Simulation summary

triclinic GaSScSe2TeZn (P1); MACE-MPA-0+D3(BJ) (machine-learned potential); volume 26.2 Å³ per atom
monoclinic ordered Hf0.25Zr0.75C (Cm), in the HfZr3B4 lattice; optB88-vdW; theoretical band gap 0.00 eV